Calculated properties

* NbWMo2 (space group F-43m): DFT-PBEsol (remark: doubtful) density of states within about 0.4 eV of the Fermi energy 0.505 states/eV per atom
* BaGa (space group I4/mmm), neutral C interstitial, 64-atom cell: DFT-PBEsol density of states within about 0.4 eV of the Fermi energy 0.699 states/eV per atom
* enargite-type Cu₃SbS₄, Pd-on-Sb substitution (Pd_Sb), 1 in every 4 substituted: DFT-PBEsol density of states within about 0.4 eV of the Fermi energy 0.407 states/eV per atom
* ZrS (space group P4/nmm), Ti substituting for Zr, 1 in 16: OFR2 density of states within about 0.4 eV of the Fermi energy 0.618 states/eV per atom